Calculated properties

We ran r2SCAN+U linear response on the gadolinium copper titanium oxide Gd2CuTiO6 (space group P2_1/m) (transition: Néel) and found that its paramagnetic Curie temperature θ_p from linear-response theory is -5 K.